Simulation summary

We ran r2SCAN on a Sc-on-C substitution in 3C-SiC (charge +1, Sc relaxed off the site, like an interstitial beside a vacancy) and found that its distance from Sc to C (the 3 nearest C among the neighbors of Sc and of its starting site) is 2.15 Å, its stretching force constant between Sc and C (the 3 nearest C among the neighbors of Sc and of its starting site) is 8.6 eV/Å², its distance from Sc to Si (the 3 nearest Si among the neighbors of Sc and of its starting site) is 2.32 Å, its stretching force constant between Sc and Si (the 3 nearest Si among the neighbors of Sc and of its starting site) is 15.1 eV/Å², its distance from Sc to Si (the 4th nearest Si among the neighbors of Sc and of its starting site) is 2.95 Å and its stretching force constant between Sc and Si (the 4th nearest Si among the neighbors of Sc and of its starting site) is 1.7 eV/Å².